Calculated properties

* LaNi2Sn2 (I4/mmm): r²SCAN absorption of a small sphere in water (400 to 700 nm) 18 μm²/μm³, absorption of a small sphere in water (700 to 1350 nm) 11 μm²/μm³